DFT results

PtV₃N (space group Pm-3m, no. 221) was studied in rMS-RPBEl, where its DOS within ~0.4 eV of E_F equals 0.910 states/eV per atom.
Sc substituting for Zr in ZrRhGa (space group P-62m) (16.7% Sc) was studied in optB86b-vdW (remark: doubtful: the cell's symmetry or starting geometry may have kept it from a lower structure), where its DOS within ~0.4 eV of E_F equals 0.633 states/eV per atom.